Calculated properties

Cr (100)/cubic SrZrO3 (100) Schottky contact by r²SCAN+rVV10 with HSE06 band edges (remark: this method failed a lab check: a barrier's change between two metals on one substrate) => φBn 0.720 eV, φBp 4.13 eV
WSi2 (110)/SrBi2Ta2O9 (100) Schottky contact by r²SCAN+rVV10 with HSE06 band edges (remark: this method failed a lab check: a barrier's change between two metals on one substrate) => φBn 0.323 eV, φBp 3.41 eV
film of Y3Si5 on Ge (110) by r²SCAN with HSE06 band edges => φBn 0.543 eV, φBp 0.110 eV
wurtzite-type ZnO (10−10)–Cu (001) interface by r²SCAN+rVV10 with HSE06 band edges => φBn 0.257 eV; vs lab value: Cu on ZnO: Schottky barrier for electrons 0.45 eV (300 K, vacuum cleaved, I-V)